{"compound": "[La(C10H12N2O8)(H2O)3]- (solvent: water)", "system": "roughly capped square antiprismatic, singlet, ligand bound by 2 amine N and 4 carboxyl O; ligand, in any protonation state: ethylenediaminetetraacetate", "method": "B3LYP-D4/C-PCM with no outer waters", "O–H bond length of the H with the most positive partial charge [Å]": 0.970, "zero-point energy [kJ/mol]": 808.6, "coordination number of La": 9}
{"compound": "organosilicate glass (SiCOH) with 25% of its bridges as Si-CH2-Si (Si32C16O48H32 model)", "system": "reaction Si-C + CH3OH → Si-OCH3 + H-C of one molecule with one Si-C bond, for one 1.86 Å Si–C bond selected for low transition-state energy, attacked Si coordinated by 3 O and 1 C, leaving C by 2 H and 2 Si, at 108°, 111° and 114° to the breaking bond", "method": "r2SCAN+rVV10", "remark": "barely checked against measurements; the glass is a bond-switching model; probably about 0.2 eV too low, to judge by coupled cluster on molecules", "transition state energy ETS (referenced to the free gas and pristine glass) [eV]": 1.43, "Ea (from the molecule's lowest state next to the bond) [eV]": 1.92}
{"compound": "hydroxylated m-HfO2(-111) (2.3 terminal OH and 2.3 μ-OH per nm²)", "system": "band of the O-H stretch of OH bonded to Hf (one mode per cell) at the reacting site before the step O-H* + Ru(EtCp)(dmpd) → O-Ru(EtCp)* + Hdmpd (dmpd = 2,4-dimethylpentadienyl), slab model with a cell area of 1.3 nm²", "method": "r2SCAN+rVV10", "remark": "not checked against measurements", "surface-normal component of the infrared intensity per cell [km/mol]": 13}
{"compound": "gaseous MoCl3(NCMe)2", "system": "name: bis(acetonitrile)trichloromolybdenum", "method": "r2SCAN-D4//ωB97X-D3(BJ)", "remark": "not checked against measurements; a ground state's spin is unsure", "E(neutral) − E(anion) at the optimised anion geometry (weakly bound fragments) [eV]": 2.94}
{"compound": "HfO2/SiO2/Si0.75Ge0.25(001) (channel strained to Si)", "system": "Si atom (bonded to 3 Si at 2.31 to 2.33 Å and 1 Ge at 2.37 Å; 4.0 Å from the defect's centre; 6.0 Å into the Si0.75Ge0.25 from the Si0.75Ge0.25/SiO2 interface at the channel's upper face) at C on Si's site with added H (charge 0; spin moment 1 μB; 3.1 Å into the Si0.75Ge0.25 from the Si0.75Ge0.25/SiO2 interface at the channel's upper face) in a stack", "method": "HSE06 ΔSCF", "remark": "atoms' shifts narrowly missed their lab check; one small model of the interface; the alloy is an ordered stand-in; the mean of any spin-split line; the frozen core made Si's shifts 12% too large in test molecules", "EB(Si 2p) − ⟨EB⟩(Si 2p inside defect-free Si0.75Ge0.25) [eV]": -0.13}
{"compound": "gas-phase ion-pair formation e⁻ + SnF(hmds) → SnF⁻ + hmds⁺ (rearranged) + e⁻", "system": "hmds: bis(trimethylsilyl)amido", "method": "r2SCAN-D4//ωB97X-D3(BJ)", "remark": "not checked against measurements", "thermochemical threshold Eth(0 K) [eV]": 7.96}
{"compound": "ZrCl3⁺ formation via neutral loss of NiPr2 from ZrCl3(NiPr2)⁺ in the gas phase", "method": "ωB97M-V//ωB97X-D3(BJ)", "remark": "not checked against measurements", "ΔE of dissociation at 0 K [eV]": 3.57}
{"compound": "a Si dangling bond (backed by three O) with Al in place of the Si near the interface of SiO2 on the polar faces of 4H-SiC", "system": "4.6 Å into the amorphous SiO2 from interface 1, the Si face, (0001), of 4H-SiC against SiO2", "method": "DFT-r2SCAN", "remark": "one site in one model; not checked against measurements", "passivation reaction energy (negative if exothermic) exchanging atoms with fcc Al and Si (Fermi level at mid-gap of 4H-SiC) [eV]": -1.55}
{"compound": "amorphous In-Zn oxide (In:Zn = 5:1)", "system": "O atom (bonded to 2 In and 2 Zn; 2.90 Å from the defect) at interstitial H (charge -1; as a hydroxyl; nearest metals Zn at 2.2 Å, In at 2.4 Å, In at 2.5 Å, In at 2.7 Å and In at 3.1 Å)", "method": "DFT-r2SCAN", "remark": "not checked against measurements; a learned potential made the glass; the structure isn't a minimum in HSE06; it may ionize in a larger cell; metals trap two of the electrons, and in HSE06 such forms are almost never as stable as charge +1; includes a lasting rearrangement of the glass; without the cell's charged background, about 0.2 eV higher per unit of positive charge; with the core hole its sign may differ", "initial-state O 1s binding energy relative to the average for oxygen in the defect-free film [eV]": 0.17, "initial-state chemical shift of the O 1s XPS binding energy from the same atom's defect-free value [eV]": 0.34}
{"compound": "tBuNH2 adsorbed on Si(111), with one H on each top Si atom", "system": "coverage 0.87 per nm², intact", "method": "r2SCAN+rVV10", "remark": "not checked against measurements", "ΔE_ads (negative means binding) [eV]": -0.25}
{"compound": "freestanding Hf0.5Zr0.5O2 membrane with (100) faces and 6 cation layers, derived from the antipolar orthorhombic Pbca polymorph", "system": "Miller indices referred to a 10.0 × 5.2 × 5.1 Å cell, alternating Hf and Zr planes, 2 HCl adsorbed per 27 Å² cell on each surface", "method": "r2SCAN+rVV10", "remark": "not checked against measurements; the bare film is only metastable", "mean HCl uptake energy per molecule, relative to the adsorbate-free film (negative if downhill) [eV]": -2.050}
{"compound": "aluminium arsenide", "system": "Cr_Al, charge state -1, 4 unpaired electrons, free-carrier scattering neglected", "method": "r2SCAN + T-matrix and Boltzmann transport", "remark": "this method missed its lab check on dopants that give free carriers; the defect's scattering is probably a little low; leaves out scattering by the defect's spin or reorientation", "lattice thermal conductivity at 300 K for a defect concentration of 1 × 10¹⁷ cm⁻³ [W/(m K)]": 99.4, "phonon thermal conductivity at 300 K and a defect density of 1 × 10¹⁸ cm⁻³ [W/(m K)]": 91.1, "κph (T = 300 K, n_def = 1 × 10¹⁹ cm⁻³) [W/(m K)]": 60.5, "κL at 300 K with 1 × 10²⁰ defects/cm³ [W/(m K)]": 22.7, "300 K lattice thermal conductivity at a defect density of 1E21 cm-3 [W/(m K)]": 6.13}
{"compound": "a free-standing (010) film of 9 cation layers cut from θ (C2/m) Al2O3", "system": "indexed on a 11.8 × 2.9 × 5.6 Å cell, bare", "method": "r2SCAN on r2SCAN+rVV10 geometries", "remark": "not checked against measurements", "surface formation energy (mean of both faces) [J/m²]": 1.91, "E − E_bulk (α, corundum, R-3c) [meV per cation]": 479.6}
{"compound": "layered hexagonal (held flat) GaN with Be on 8.33% of the cation sites and Zr on 8.33% of the cation sites", "system": "stress-free, one quasi-random Ga40Be4Zr4N48 cell", "method": "r2SCAN+rVV10", "remark": "the same calculation in HSE06 missed its lab check", "calculated bandgap (counting any defect levels) [eV]": 1.87}
{"compound": "amorphous oxide with a metal composition of In:Ga:Zn = 1:3:2", "system": "O atom (neighbours Ga at 1.87 Å (which has 4 O), Ga at 1.89 Å (4 O), Zn at 2.10 Å (4 O); 2.52 Å from the defect) at an O vacancy with one H 3.9 Å away (charge -1; as H on metal; the missing O was bonded to 2 Ga and 1 Zn; the metals nearest to the vacant site are Zn at 1.2 Å, Ga at 1.8 Å, Ga at 2.2 Å, Zn at 3.1 Å and Zn at 3.6 Å)", "method": "DFT-r2SCAN", "remark": "such values missed their lab check; a learned potential made the glass; metals trap two of the electrons, and in HSE06 such forms are almost never as stable as charge +1; includes a lasting rearrangement of the glass", "C_Q (e²qQ/h) of ¹⁷O [MHz]": 6.31, "asymmetry parameter η of the electric field gradient tensor": 0.71}
{"compound": "indium gallium zinc oxide", "space_group": "P2/m", "system": "F_i-Mg_Zn, cation-ordered cell, M = 1 μB at charge 0, M = 0 μB at charge -1", "method": "DD-r2SCAN", "remark": "the same atoms are lower as another defect; such values missed their lab check", "emission bandwidth at 0 K for electron capture by a center of charge 0 [eV]": 0.49}
{"compound": "SiH3SiHSiH3* on Si-terminated CoSi2(111) precovered by CO* at 3.6 nm⁻²", "system": "periodic surface cell of 1.12 square nanometres", "method": "rev-vdW-DF2", "remark": "an adsorbed state may be short-lived", "minimum bond length from adsorbed-species silicon to surface cobalt [Å]": 2.37, "shortest adsorbate-surface Si-Si bond length [Å]": 2.64, "longest Si–H bond in the adsorbed species [Å]": 1.51, "longest Si–Si bond in the adsorbed species [Å]": 2.41}
{"compound": "clean Cu(111)", "system": "C atom (bonded to 2 H, N and C; one of 4 alike) of intact adsorbed Zr(NEtMe)4, adsorption density 0.67 nm⁻²", "method": "RPBE ΔSCF on r2SCAN+rVV10 geometries", "remark": "not checked against measurements", "core-level C 1s binding-energy shift (relative to C bonded to 2 H, N and C in gaseous Zr(NEtMe)4, after adding the adsorbate-free surface's work function) [eV]": -0.49}
{"compound": "amorphous Ga-Zn-O with Ga:Zn = 1:2", "system": "Zn atom (bonded to 4 O; 3.95 Å from the defect) at interstitial H (charge -1; as a hydroxyl; nearest metals Zn at 2.4 Å, Ga at 2.6 Å, Zn at 2.6 Å, Ga at 2.6 Å and Zn at 3.0 Å)", "method": "DFT-r2SCAN", "remark": "such values missed their lab check; a learned potential made the glass; metals trap two of the electrons, and in HSE06 such forms are almost never as stable as charge +1", "nuclear quadrupole coupling constant C_Q of ⁶⁷Zn [MHz]": -37.3, "asymmetry parameter η of the electric field gradient tensor": 0.67}
{"compound": "α-cristobalite SiO2(101) with 4.9 single silanols per nm²", "system": "reaction O-VCl3* + NH3 → O-VCl2(NH2)* + HCl (co-reactant's ligand exchange; following O-H* + VCl4 → O-VCl3* + HCl; the grafted V is bonded to one O and one OH of the surface), 1.63 nm² cell", "method": "HSE06-D3(BJ)//r2SCAN+rVV10 with a CCSD(T) cluster correction", "remark": "not checked against measurements", "reactant adsorption energy (negative if bound) [eV]": -1.32, "E_rxn (separated products vs. separated reactants) [eV]": 0.45, "reaction energy to the adsorbed product state, referenced to the separated reactants, before desorption [eV]": 0.27, "ΔE_des of the gaseous product [eV]": 0.18}
{"compound": "gas-phase oxidative addition NbHCp2 + SiH2Cl2 → NbH2(SiHCl2)Cp2", "method": "r2SCAN-D4//ωB97X-D3(BJ)", "remark": "the same calculation in ωB97M-V missed its lab check on transition metals' reaction enthalpies", "enthalpy of reaction at 298 K [kJ/mol]": -162.4}
{"compound": "splitting of Ir(PF3)* into Ir* and PF3* on Si-terminated IrSi(011), indexed with b < a < c, precovered by 16.5 Si per square nanometre", "system": "periodic surface cell of 1.57 square nanometres", "method": "optB88-vdW//rev-vdW-DF2", "remark": "the same calculation in rev-vdW-DF2 missed its lab check on clean surfaces' barriers; the surface itself rearranges; only an estimate, as no saddle converged", "activation energy of the reverse reaction from the separately adsorbed products [eV]": 0.58}
{"compound": "β-Si3N4(0001) surface with 6.0 Si-H and 6.0 NH groups per nm²", "system": "etch step (*N)2(*NH)SiH + HCl(g) → (*N)2(*NH)SiCl + H2(g) (HCl replacing H), lateral cell size: 1.50 nm²", "method": "transition-state theory on HSE06-D3(BJ)//r2SCAN+rVV10 with a ωB97M-V cluster correction", "remark": "r2SCAN+rVV10 missed its lab check on barriers", "base-10 logarithm of the reaction rate in s⁻¹ per unoccupied site, starting from the gaseous reactant at 1 Torr and 25 °C": -19.6, "base-10 logarithm of the reaction rate in s⁻¹ per unoccupied site, starting from the gaseous reactant at 1 Torr and 250 °C": -10.0, "base-10 logarithm of the reaction rate in s⁻¹ per unoccupied site, starting from the gaseous reactant at 1 Torr and 600 °C": -4.8, "log10 of the forward rate constant (s⁻¹) at 25 °C, starting from the adsorbed reactant": -14.1, "log10 of the forward rate constant (s⁻¹) at 250 °C, starting from the adsorbed reactant": -2.8, "log10 of the forward rate constant (s⁻¹) at 600 °C, starting from the adsorbed reactant": 3.3}
{"compound": "reaction of WOF4 with SiH2Cl2 to form WO(SiHCl2)F3 and HF in the gas phase", "method": "ωB97X-D3(BJ)", "newly formed W–Si bond distance in product 1 [Å]": 2.55, "Mayer bond order of the new W-Si bond in the first product": 0.85, "net atomic charge of W in the first product by Hirshfeld partitioning [e]": 0.80, "length of the new hydrogen–fluorine bond in the second reaction product [Å]": 0.93, "Mayer bond order of the second product's new hydrogen–fluorine bond": 0.97}
{"compound": "clean Ta(110)", "system": "O atom (bonded to H and C, and to 2 Ta of the surface) of intact adsorbed EtOH, adsorption density 0.81 nm⁻²", "method": "r2SCAN ΔSCF on r2SCAN+rVV10 geometries", "remark": "not checked against measurements; at best metastable, as a reacted form is lower", "core-level O 1s binding-energy shift (relative to O bonded to H and C in gaseous EtOH, after adding the adsorbate-free surface's work function) [eV]": -0.13, "initial-state part of the O 1s shift (relative to O bonded to H and C in gaseous EtOH, after adding the adsorbate-free surface's work function) [eV]": 3.70, "final-state (screening) part of the O 1s shift (relative to O bonded to H and C in gaseous EtOH, after adding the adsorbate-free surface's work function) [eV]": -3.83}
{"compound": "C", "space_group": "Fd-3m", "system": "Pt on C's site, charge +1, spin 1/2, about C3v symmetry, nucleus: C with 3 C at 1.50 Å and 1 Pt at 1.86 Å, with the most spin", "method": "DFT-HSE06", "¹³C hyperfine tensor eigenvalue with the smallest absolute value [MHz]": 12.7, "intermediate-magnitude principal value of the ¹³C hyperfine tensor [MHz]": 12.7, "A(¹³C) principal value (largest in magnitude) [MHz]": 150, "core polarisation term of the ¹³C isotropic HFCC [MHz]": -56.0}
{"compound": "aluminium nitride", "system": "Mg_Al-Hf_Al, charge +1, spin 1/2, about Cs symmetry, nucleus: Mg with 4 N at 1.99 to 2.18 Å, part of the defect, 2.18 Å from the atom with the most spin", "method": "DFT-HSE06", "e²qQ/h for ²⁵Mg [MHz]": 19.1, "ηQ": 0.31, "spin-up minus spin-down electron count in the atom's Voronoi cell [electrons]": 0.028, "l = 0 projected spin population in the atom's PAW sphere [electrons]": -0.003, "PAW-sphere p spin population of the atom [electrons]": 0.008, "d-projected spin magnetization within the atom's PAW sphere [electrons]": 0.005}
{"compound": "substitutional F at the O site in a-InGaZnO with In:Ga:Zn = 10:1:1", "system": "O site, d(In–O) = 2.09, 2.15, 2.18 Å in the defect-free cell", "method": "DD-PBE0", "remark": "a learned potential made the glass; not checked against measurements; one site in one model", "Fermi level, counted upwards from the conduction band minimum, at which the ion takes two electrons and parts into a neutral O vacancy and a distant ion (charge +1) [eV]": 0.61}
{"compound": "the reaction SiCl3N(C(CH3)(NCH3))(CH3)* → SiCl2N(C(CH3)(NCH3))(CH3)* + Cl* on Ni/Si-terminated NiSi(010) (axes b < a < c)", "method": "harmonic transition-state theory on r2SCAN+rVV10//rev-vdW-DF2", "remark": "the same calculation in rev-vdW-DF2 missed its lab check on barriers; the saddle is mainly another motion than the bond's breaking", "log10 of the reverse rate constant in s⁻¹ at 300 °C, per site at unit coverages": -4.6, "log10 of the fraction of gas-phase collisions with the surface that lead to reaction at 300 °C": 0.0}
{"compound": "MgZnO2 (Pmc21) with Si on 12.5% of the Mg sites (2.6×10²¹ cm⁻³)", "system": "ordered alloy, periodic array of neutral dopants, at the undoped r2SCAN lattice, no spin-orbit coupling", "method": "LAK on r2SCAN geometries", "remark": "not checked against measurements", "ΔEV on doping (host-core aligned) [eV]": -0.186, "spectral weight PKm(k) of the valence band edge state [%]": 80, "Si character of the VBM [%]": 0.2, "ΔE_CBM (doped minus undoped, host cores aligned) [eV]": -0.335, "unfolded spectral weight of the conduction band minimum [%]": 94, "CBM weight on Si [%]": 2.3}
{"compound": "ordered In0.25Al0.75As", "space_group": "P-43m", "system": "Ru_Al, chemically ordered alloy", "method": "DFT-HSE06", "zero-phonon line (ZPL) for hole capture at q = -1 [eV]": 1.40, "dFC (hole capture, initial charge state -1) [eV]": 0.20, "average phonon energy ⟨ħω⟩ for hole trapping at a defect of charge -1 [meV]": 27, "Huang–Rhys factor S (lower bound, hole capture, q = -1)": 7.5, "classical hole capture barrier (q = -1) [eV]": 1.80, "luminescence band maximum for radiative capture of a hole by the defect with charge -1 [eV]": 1.20}
{"compound": "amorphous In-Zn-O with In:Zn = 1:1", "system": "O atom (bonded to 4 In; 3.45 Å from the defect) at interstitial H (charge -1; as a hydroxyl; nearest metals Zn at 2.5 Å, Zn at 2.7 Å, In at 2.8 Å, In at 2.8 Å and In at 3.0 Å)", "method": "DFT-r2SCAN", "remark": "such values missed their lab check; a learned potential made the glass; it may ionize in a larger cell; metals trap two of the electrons, and in HSE06 such forms are almost never as stable as charge +1", "C_Q (e²qQ/h) of ¹⁷O [MHz]": -2.07, "asymmetry parameter η of the electric field gradient tensor": 0.26}